At the r²SCAN level, TiZn₂Sn in P4/mmm, tetragonal (remark: metallic, and in good metals electrons carry most of the heat) shows a carrier thermal conductivity at 300 K according to the Wiedemann–Franz law of 75 W m⁻¹ K⁻¹, a B/G of 1.65, a longitudinal acoustic velocity of 5.08 km/s, a S-wave velocity V_S of 2.94 km/s, a mean sound velocity v_m of 3.26 km/s, a Debye temperature (Θ_D) of 381 K and a κ_L,min of 0.94 W m⁻¹ K⁻¹. According to r²SCAN+rVV10, La₂PSe in R3̄m, rhombohedral (remark: metallic, and in good metals electrons carry most of the heat) has an electronic part of the thermal conductivity (WF law, r2SCAN, 300 K) of 35 W m⁻¹ K⁻¹, a B/G of 1.77, a longitudinal acoustic velocity of 4.83 km/s, a S-wave velocity V_S of 2.74 km/s, a mean sound velocity v_m of 3.05 km/s, a Debye temperature (Θ_D) of 299 K and a κ_L,min of 0.62 W m⁻¹ K⁻¹. At the r²SCAN level, C15 LaMg₂ in Fd3̄m, cubic (remark: metallic, and in good metals electrons carry most of the heat) shows a carrier thermal conductivity at 300 K according to the Wiedemann–Franz law of 14 W m⁻¹ K⁻¹, a B/G of 1.71, a longitudinal acoustic velocity of 4.26 km/s, a S-wave velocity V_S of 2.44 km/s, a mean sound velocity v_m of 2.71 km/s, a Debye temperature (Θ_D) of 265 K and a κ_L,min of 0.55 W m⁻¹ K⁻¹. According to r²SCAN, NiCu₄Al₅ in C2/m, monoclinic (remark: metallic, and in good metals electrons carry most of the heat) has a carrier thermal conductivity at 300 K according to the Wiedemann–Franz law of 130 W m⁻¹ K⁻¹, a B/G of 1.71, a longitudinal acoustic velocity of 6.55 km/s, a S-wave velocity V_S of 3.76 km/s, a mean sound velocity v_m of 4.17 km/s, a Debye temperature (Θ_D) of 523 K and a κ_L,min of 1.4 W m⁻¹ K⁻¹. According to r²SCAN, ZrRh₂Pd in P4/mmm, tetragonal (remark: metallic, and in good metals electrons carry most of the heat) has a carrier thermal conductivity at 300 K according to the Wiedemann–Franz law of 49 W m⁻¹ K⁻¹, a B/G of 2.09, a longitudinal acoustic velocity of 5.69 km/s, a S-wave velocity V_S of 3.08 km/s, a mean sound velocity v_m of 3.43 km/s, a Debye temperature (Θ_D) of 411 K and a κ_L,min of 1.1 W m⁻¹ K⁻¹. At the r²SCAN level, Nb₂Al₃ in Fdd2, orthorhombic (remark: metallic, and in good metals electrons carry most of the heat) shows a carrier thermal conductivity at 300 K according to the Wiedemann–Franz law of 12 W m⁻¹ K⁻¹, a B/G of 1.72, a longitudinal acoustic velocity of 6.98 km/s, a S-wave velocity V_S of 3.99 km/s, a mean sound velocity v_m of 4.44 km/s, a Debye temperature (Θ_D) of 522 K and a κ_L,min of 1.3 W m⁻¹ K⁻¹. According to r²SCAN, ZrNi₆Si₄ in P6̄m2, hexagonal (remark: metallic, and in good metals electrons carry most of the heat) has a carrier thermal conductivity at 300 K according to the Wiedemann–Franz law of 16 W m⁻¹ K⁻¹, a B/G of 2.40, a longitudinal acoustic velocity of 6.75 km/s, a S-wave velocity V_S of 3.49 km/s, a mean sound velocity v_m of 3.91 km/s, a Debye temperature (Θ_D) of 508 K and a κ_L,min of 1.5 W m⁻¹ K⁻¹. According to r²SCAN, D03 Cu₃Al (remark: metallic, and in good metals electrons carry most of the heat) has a carrier thermal conductivity at 300 K according to the Wiedemann–Franz law of 170 W m⁻¹ K⁻¹, a longitudinal acoustic velocity of 5.30 km/s, a S-wave velocity V_S of 2.41 km/s, a mean sound velocity v_m of 2.71 km/s, a Debye temperature (Θ_D) of 352 K and a κ_L,min of 1.1 W m⁻¹ K⁻¹. According to r²SCAN, Ti3GaC2 in P63/mmc (remark: metallic, and in good metals electrons carry most of the heat) has a carrier thermal conductivity at 300 K according to the Wiedemann–Franz law of 38 W m⁻¹ K⁻¹, a B/G of 1.27, a longitudinal acoustic velocity of 8.20 km/s, a S-wave velocity V_S of 5.09 km/s, a mean sound velocity v_m of 5.61 km/s, a Debye temperature (Θ_D) of 720 K and a κ_L,min of 1.9 W m⁻¹ K⁻¹. At the r²SCAN level, B2 ScZn in Pm3̄m, cubic (remark: metallic, and in good metals electrons carry most of the heat) shows a carrier thermal conductivity at 300 K according to the Wiedemann–Franz law of 36 W m⁻¹ K⁻¹, a B/G of 1.64, a longitudinal acoustic velocity of 5.50 km/s, a S-wave velocity V_S of 3.19 km/s, a mean sound velocity v_m of 3.54 km/s, a Debye temperature (Θ_D) of 399 K and a κ_L,min of 0.95 W m⁻¹ K⁻¹. At the r²SCAN level, Ca2Zn3 in Immm (remark: metallic, and in good metals electrons carry most of the heat) shows a carrier thermal conductivity at 300 K according to the Wiedemann–Franz law of 39 W m⁻¹ K⁻¹, a B/G of 1.67, a longitudinal acoustic velocity of 4.43 km/s, a S-wave velocity V_S of 2.55 km/s, a mean sound velocity v_m of 2.83 km/s, a Debye temperature (Θ_D) of 299 K and a κ_L,min of 0.67 W m⁻¹ K⁻¹. At the r²SCAN level, Ti2InN in P63/mmc (remark: metallic, and in good metals electrons carry most of the heat) shows a carrier thermal conductivity at 300 K according to the Wiedemann–Franz law of 22 W m⁻¹ K⁻¹, a B/G of 1.58, a longitudinal acoustic velocity of 6.51 km/s, a S-wave velocity V_S of 3.82 km/s, a mean sound velocity v_m of 4.23 km/s, a Debye temperature (Θ_D) of 519 K and a κ_L,min of 1.3 W m⁻¹ K⁻¹. At the r²SCAN level, LaB₂C₂ in I4/mcm, tetragonal (remark: metallic, and in good metals electrons carry most of the heat) shows a carrier thermal conductivity at 300 K according to the Wiedemann–Franz law of 52 W m⁻¹ K⁻¹, a B/G of 1.44, a longitudinal acoustic velocity of 7.86 km/s, a S-wave velocity V_S of 4.72 km/s, a mean sound velocity v_m of 5.22 km/s, a Debye temperature (Θ_D) of 686 K and a κ_L,min of 1.9 W m⁻¹ K⁻¹. At the r²SCAN level, Ga₂Ti₅N₃ in R3̄m, rhombohedral (remark: metallic, and in good metals electrons carry most of the heat) shows a carrier thermal conductivity at 300 K according to the Wiedemann–Franz law of 13 W m⁻¹ K⁻¹, a B/G of 1.51, a longitudinal acoustic velocity of 7.80 km/s, a S-wave velocity V_S of 4.63 km/s, a mean sound velocity v_m of 5.12 km/s, a Debye temperature (Θ_D) of 662 K and a κ_L,min of 1.8 W m⁻¹ K⁻¹. According to r²SCAN, PdIn2 in Fm-3m (remark: metallic, and in good metals electrons carry most of the heat) has a carrier thermal conductivity at 300 K according to the Wiedemann–Franz law of 120 W m⁻¹ K⁻¹, a B/G of 3.25, a longitudinal acoustic velocity of 3.86 km/s, a S-wave velocity V_S of 1.80 km/s, a mean sound velocity v_m of 2.03 km/s, a Debye temperature (Θ_D) of 216 K and a κ_L,min of 0.53 W m⁻¹ K⁻¹. According to r²SCAN, Li₂AgPb in F4̄3m, cubic (remark: metallic, and in good metals electrons carry most of the heat) has a carrier thermal conductivity at 300 K according to the Wiedemann–Franz law of 59 W m⁻¹ K⁻¹, a B/G of 2.44, a longitudinal acoustic velocity of 3.09 km/s, a S-wave velocity V_S of 1.59 km/s, a mean sound velocity v_m of 1.78 km/s, a Debye temperature (Θ_D) of 200 K and a κ_L,min of 0.49 W m⁻¹ K⁻¹. At the r²SCAN level, ScZr₂ in Cmcm, orthorhombic (remark: metallic, and in good metals electrons carry most of the heat) shows a carrier thermal conductivity at 300 K according to the Wiedemann–Franz law of 14 W m⁻¹ K⁻¹, a B/G of 1.84, a longitudinal acoustic velocity of 5.16 km/s, a S-wave velocity V_S of 2.90 km/s, a mean sound velocity v_m of 3.22 km/s, a Debye temperature (Θ_D) of 334 K and a κ_L,min of 0.74 W m⁻¹ K⁻¹. According to r²SCAN, MgSi in Cmcm (remark: metallic, and in good metals electrons carry most of the heat) has a carrier thermal conductivity at 300 K according to the Wiedemann–Franz law of 37 W m⁻¹ K⁻¹, a B/G of 3.56, a longitudinal acoustic velocity of 6.31 km/s, a S-wave velocity V_S of 2.85 km/s, a mean sound velocity v_m of 3.22 km/s, a Debye temperature (Θ_D) of 362 K and a κ_L,min of 0.95 W m⁻¹ K⁻¹. According to r²SCAN, Ti₂CO in R3m, rhombohedral (remark: metallic, and in good metals electrons carry most of the heat) has a carrier thermal conductivity LσT at 300 K calculated with PBEsol of 24 W m⁻¹ K⁻¹, a B/G of 1.60, a longitudinal acoustic velocity of 9.23 km/s, a S-wave velocity V_S of 5.39 km/s, a mean sound velocity v_m of 5.97 km/s, a Debye temperature (Θ_D) of 825 K and a κ_L,min of 2.4 W m⁻¹ K⁻¹. At the r²SCAN level, L10 MnIr (remark: metallic, and in good metals electrons carry most of the heat) shows a carrier thermal conductivity LσT at 300 K calculated with PBEsol of 78 W m⁻¹ K⁻¹, a B/G of 1.50, a longitudinal acoustic velocity of 5.31 km/s, a S-wave velocity V_S of 3.15 km/s, a mean sound velocity v_m of 3.49 km/s, a Debye temperature (Θ_D) of 436 K and a κ_L,min of 1.1 W m⁻¹ K⁻¹. At the r²SCAN level, RhAuSn2 in P-3m1 (remark: metallic, and in good metals electrons carry most of the heat) shows a carrier thermal conductivity at 300 K according to the Wiedemann–Franz law of 60 W m⁻¹ K⁻¹, a B/G of 3.07, a longitudinal acoustic velocity of 3.97 km/s, a S-wave velocity V_S of 1.89 km/s, a mean sound velocity v_m of 2.13 km/s, a Debye temperature (Θ_D) of 231 K and a κ_L,min of 0.57 W m⁻¹ K⁻¹. At the r²SCAN level, Ti₅GaAl₄ in P4/mmm, tetragonal (remark: metallic, and in good metals electrons carry most of the heat) shows a carrier thermal conductivity at 300 K according to the Wiedemann–Franz law of 42 W m⁻¹ K⁻¹, a B/G of 1.55, a longitudinal acoustic velocity of 7.26 km/s, a S-wave velocity V_S of 4.28 km/s, a mean sound velocity v_m of 4.74 km/s, a Debye temperature (Θ_D) of 561 K and a κ_L,min of 1.4 W m⁻¹ K⁻¹. According to r²SCAN, EuCuSb in P6₃/mmc, hexagonal (remark: metallic, and in good metals electrons carry most of the heat) has a carrier thermal conductivity LσT at 300 K calculated with PBEsol of 22 W m⁻¹ K⁻¹, a B/G of 1.50, a longitudinal acoustic velocity of 3.74 km/s, a S-wave velocity V_S of 2.22 km/s, a mean sound velocity v_m of 2.46 km/s, a Debye temperature (Θ_D) of 252 K and a κ_L,min of 0.54 W m⁻¹ K⁻¹. At the r²SCAN level, Ni2AuSn4 in R-3m (remark: metallic, and in good metals electrons carry most of the heat) shows a carrier thermal conductivity at 300 K according to the Wiedemann–Franz law of 74 W m⁻¹ K⁻¹, a B/G of 2.34, a longitudinal acoustic velocity of 4.07 km/s, a S-wave velocity V_S of 2.13 km/s, a mean sound velocity v_m of 2.38 km/s, a Debye temperature (Θ_D) of 262 K and a κ_L,min of 0.64 W m⁻¹ K⁻¹. At the r²SCAN level, Ta₅NbRh₂ in P4̄m2, tetragonal (remark: metallic, and in good metals electrons carry most of the heat) shows a carrier thermal conductivity LσT at 300 K calculated with PBEsol of 25 W m⁻¹ K⁻¹, a B/G of 2.05, a longitudinal acoustic velocity of 5.12 km/s, a S-wave velocity V_S of 2.79 km/s, a mean sound velocity v_m of 3.11 km/s, a Debye temperature (Θ_D) of 360 K and a κ_L,min of 0.90 W m⁻¹ K⁻¹. According to r²SCAN, TiNb3Ge2C2 in P3m1 (remark: metallic, and in good metals electrons carry most of the heat) has a carrier thermal conductivity at 300 K according to the Wiedemann–Franz law of 20 W m⁻¹ K⁻¹, a B/G of 2.22, a longitudinal acoustic velocity of 6.48 km/s, a S-wave velocity V_S of 3.43 km/s, a mean sound velocity v_m of 3.84 km/s, a Debye temperature (Θ_D) of 473 K and a κ_L,min of 1.3 W m⁻¹ K⁻¹. At the r²SCAN level, Ru2MnGe in Fm-3m (remark: metallic, and in good metals electrons carry most of the heat) shows a carrier thermal conductivity LσT at 300 K calculated with PBEsol of 18 W m⁻¹ K⁻¹, a B/G of 1.86, a longitudinal acoustic velocity of 6.29 km/s, a S-wave velocity V_S of 3.52 km/s, a mean sound velocity v_m of 3.92 km/s, a Debye temperature (Θ_D) of 492 K and a κ_L,min of 1.3 W m⁻¹ K⁻¹. According to r²SCAN, CaIrGa₃ in I4mm, tetragonal (remark: metallic, and in good metals electrons carry most of the heat) has a carrier thermal conductivity at 300 K according to the Wiedemann–Franz law of 28 W m⁻¹ K⁻¹, a B/G of 3.09, a longitudinal acoustic velocity of 3.91 km/s, a S-wave velocity V_S of 1.86 km/s, a mean sound velocity v_m of 2.09 km/s, a Debye temperature (Θ_D) of 232 K and a κ_L,min of 0.59 W m⁻¹ K⁻¹. According to r²SCAN, D019 MoRh3 in P63/mmc (remark: metallic, and in good metals electrons carry most of the heat) has a carrier thermal conductivity at 300 K according to the Wiedemann–Franz law of 37 W m⁻¹ K⁻¹, a B/G of 2.09, a longitudinal acoustic velocity of 6.36 km/s, a S-wave velocity V_S of 3.44 km/s, a mean sound velocity v_m of 3.84 km/s, a Debye temperature (Θ_D) of 474 K and a κ_L,min of 1.3 W m⁻¹ K⁻¹. At the r²SCAN level, Zr3AlO in Cmcm (remark: metallic, and in good metals electrons carry most of the heat) shows a carrier thermal conductivity at 300 K according to the Wiedemann–Franz law of 19 W m⁻¹ K⁻¹, a B/G of 1.81, a longitudinal acoustic velocity of 6.46 km/s, a S-wave velocity V_S of 3.65 km/s, a mean sound velocity v_m of 4.06 km/s, a Debye temperature (Θ_D) of 467 K and a κ_L,min of 1.1 W m⁻¹ K⁻¹. At the r²SCAN level, Pd₂AuIn in P4/mmm, tetragonal (remark: metallic, and in good metals electrons carry most of the heat) shows a carrier thermal conductivity at 300 K according to the Wiedemann–Franz law of 71 W m⁻¹ K⁻¹, a B/G of 2.74, a longitudinal acoustic velocity of 4.18 km/s, a S-wave velocity V_S of 2.07 km/s, a mean sound velocity v_m of 2.32 km/s, a Debye temperature (Θ_D) of 271 K and a κ_L,min of 0.71 W m⁻¹ K⁻¹.